Calculated properties

InSc₅N₆ (space group P2/m) (uniaxial [010] strain of +1%) was studied in PBE, where its mean atomic volume equals 11.9 Å^3/atom.
MgZn2Te3 (space group P3m1) was studied in PBE, where its calculated electronic band gap equals 1.28 eV.
TiVCN (space group P4/mmm) was studied in PET-OMat-S (machine-learned potential), where its mean atomic volume equals 9.4 Å^3/atom.
Within PBE, ordered W₀.₅Mo₀.₅O₃ (space group Cmm2) (+2% strain along the [100] axis, no transverse cell relaxation) (remark: doubtful) is found to have an electron effective mass of 0.48 mₑ.
Within TPSS, PdNi2Si3 (space group P4mm) is found to have a density of states N(E) averaged over approximately E_F ± 0.4 eV of 0.278 states/eV per atom.
cubic perovskite AlBiO₃ (space group Pm-3m) was studied in MACE-MPA-0+D3(BJ) (machine-learned potential), where its mean atomic volume equals 10.8 Å^3/atom.
AlMo₂ (space group Fm-3m) was studied in PET-OMat-S (machine-learned potential), where its ΔH_f equals 0.84 eV atom⁻¹.
Within MACE-MPA-0 (machine-learned potential), BiRuSc₂O₆ (space group R3) (+1.5% (0001) biaxial strain) is found to have a strain-induced change in total energy of 3.274 meV/atom and a mean in-plane stress σ_∥ (positive = tensile) of 2.719 GPa.
Within LDA, Se3Cl2 (space group P21/c) (remark: doubtful) is found to have an electron effective mass of 0.81 mₑ.
Within r2SCAN, Al₂Ga (space group P-3m1) (uniaxial [0001] strain of -1.5%) is found to have a density of states N(E) averaged over approximately E_F ± 0.2 eV of 0.361 states/eV per atom, a mean Fermi velocity ⟨v_F⟩ of 14.60 10⁵ m/s and a uniaxial stress σ (positive in tension) of -1.593 GPa.
ordered Hf₀.₅Zr₀.₅Si (space group Pmm2) was studied in r2SCAN, where its calculated electronic band gap equals 0.00 eV.
Within r2SCAN, VLuS₄ (space group I4₁/amd) is found to have a ΔH_f of -1.37 eV atom⁻¹.
Within LDA, an isolated sheet of gallium monoselenide (GaSe) is found to have an electron effective mass of 0.15 mₑ.
KSrHfBiO6 (space group P4/nmm) was studied in PBEsol, where its energy per atom referenced to the F-43m atomic arrangement equals 31.05 meV/atom.
Within PET-OMat-S (machine-learned potential), SrTiNi2Bi2 (space group R3m) is found to have a polycrystalline shear modulus in the Voigt-Reuss-Hill approximation of 33.17 GPa, a Young's modulus (Voigt–Reuss–Hill average) of 84.16 GPa, an elastic constant C11 of 120.8 GPa, an elastic constant C12 of 44.22 GPa, an elastic constant C13 of 38.76 GPa and an elastic constant C33 of 75.96 GPa.
Within PBE, In₂Cu (space group R3m) is found to have a density of states N(E) averaged over approximately E_F ± 0.2 eV of 0.409 states/eV per atom and a mean Fermi velocity ⟨v_F⟩ of 10.38 10⁵ m/s.